DFT results

formula, space group, method, remark, mean atomic volume [Å³/atom]
CoCu4In, "F-43m, #216", DFT-PBEsol, not the ground state, 12.8